{"formula": "CdAs2S4", "sg": "#166", "xc": "vdW-DF-C09", "remark": "doubtful", "hole effective mass mh* harmonically averaged over directions [m_0]": 0.818}
{"formula": "cyclohexasulfur (S)", "case": "+1.5% (0001) biaxial strain", "xc": "rev-vdW-DF2", "hole effective mass mh* harmonically averaged over directions [m_0]": 2.173, "energy difference ΔE with respect to the unstrained lattice [meV per atom]": 0.696, "direction-averaged in-plane stress σip (positive for tension) [GPa]": 0.535}